DFT results

formula	symmetry	theory	remark	ΔE_mix vs. I-4m2 YPdCdGe2 and I-4m2 YPdHgGe2 [meV atom⁻¹]
Cd1 Ge4 Hg1 Pd2 Y2	C222	r²SCAN	doubtful: the cell and its end members may not have kept one structure	1.734